Calculated properties

We ran r²SCAN on HSE06 geometries on the Ti–Si complex (TiHf–SiHf) in m-HfO<sub>2</sub> (charge -1, spin 1/2, about C1 symmetry, nucleus: Hf with 7 O at 2.06 to 2.24 Å, 3.34 Å from the atom with the most spin) (remark: hardly checked against measurements for such a metal; the isotropic part lacks core polarization) and found that its A<sub>iso</sub>(¹⁷⁷Hf) is 5.82 MHz and its dipolar ¹⁷⁷Hf hyperfine coupling constant T (A∥ = a<sub>iso</sub> + 2T) is -0.18 MHz.